Calculated properties

compound; system; theory; remark; difference in vacancy-mediated diffusion activation energy from Nb self-diffusion, taken as barrier difference less vacancy binding energy [eV]
amorphous Ni60Nb40 with one Nb atom replaced by Zn; average over sites; RPBE on r2SCAN geometries; "the same calculation in r2SCAN missed its lab check; a learned potential made the glass; only 2 sites gave a value; sites were chosen for an easy hop of the host's atom"; -0.35
amorphous NbN with one Nb atom replaced by Ir; average over sites; r2SCAN; "not checked against measurements; a learned potential made the glass; some hops end in hardly any well; some hops don't start from their lowest state; sites were chosen for an easy hop of the host's atom"; 0.54